First-principles data

| crystal | space group | system | functional | work function [eV] |
|---|---|---|---|---|
| SrGa2Sb2 | R-3m | (10-11) surface | r2SCAN meta-GGA | 3.6 |